Q: What does r2SCAN+rVV10 give for a surface O atom (bonded to 5 Mg, and to B of the adsorbate; 0.2 Å above the adsorbate-free surface's top heavy atom) beside intact adsorbed BF3 on bare MgO(100) (coverage 0.71 per nm²)?
A: The minimum O–Mg bond length is 2.18 angstrom, the distance from O to its farthest bonded Mg neighbor is 2.36 angstrom and the bond length between surface O and adsorbate B is 1.46 angstrom.